Computed values

* underdense amorphous InGaZnO4 of density 4.75 g/cm³, O atom (neighbours Zn at 1.95 Å (which has 4 O), Zn at 2.00 Å (4 O), Zn at 2.05 Å (4 O), In at 2.06 Å (6 O)), pristine structure from quench run 3, 1 eV line broadening, absolute energy scale set by the measured peak of ZnO: LAK with a full core hole on r²SCAN geometries (remark: such values missed their lab check; a learned potential made the glass) position of the 5th of 5 absorption peaks at the O K edge 546.5 eV
* hydroxylated m-HfO2(-111) termination (per nm²: 2.3 terminal OH, 2.3 μ-OH, 2.3 H2O), surface Hf atom (bonded to 6 O, and to O of the adsorbate; 1.9 Å below the adsorbate-free surface's top heavy atom) beside reacted HCOOH (split into CHO2 (on Hf) and H (on O)), adsorbed at an areal density of 0.76/nm²: PBEsol ΔSCF on r²SCAN+rVV10 geometries (remark: its lab check passed, but had no case like this; its calibration, in a metal, may not carry over; other products may be lower; less sure for a transition metal in a compound) Hf 4f7/2 XPS peak position on a binding-energy scale zeroed at the adsorbate-free surface's vacuum level and calibrated with one measured line 20.73 eV